Computed values

glassy InGaZnO$_{4}$, O atom (bonded to 1 In and 2 Ga at 1.88 to 2.20 Å), defect-free, melt-quenched sample 3 by r2SCAN meta-GGA (remark: such values missed their lab check; a learned potential made the glass) → oxygen-17 quadrupolar coupling C_Q 4.10 MHz, electric field gradient asymmetry parameter 0.57